DFT results

formula	symmetry	system	method	remark	result
GeNi3Se4	#25	-	MACE-MPA-0 (machine-learned potential)	-	volume 19.8 Å³ per atom
intermetallic WFeIr2	#123	-	RPA@PBEsol	doubtful: it includes the strain energy of another functional's geometry	formation energy -0.19 eV per atom
intermetallic TiFe5	#216	-	PBEsol	-	volume 11.8 Å³ per atom
strontium bismuth oxide (Sr2Bi2O7)	#12	-	HSE06	-	calculated smallest direct gap 2.730 eV; median energy of the optical transitions 8.375 eV
C6H8N8O8	#12	at 6 GPa	HSE06+D3	-	longest distance from N to its first shell of neighbours 1.397 Å; change in volume -16.09 %
cobalt iodide (CoI3)	#12	uniaxial strain ε = -1.6% along [010]	rev-vdW-DF2	doubtful	hole mass (harmonic mean over directions) 1.363 m_e
ordered Sn0.75Ge0.25S	#13	using the Sn3GeSe4 cell parameters	PBEsol	-	mean distance to the nearest neighbour 2.655 Å; mean distance from the S site to its 6 nearest neighbours 2.933 Å
copper lead oxide (Cu6PbO8)	#225	at 6 GPa	WC	-	calculated band gap 0.00 eV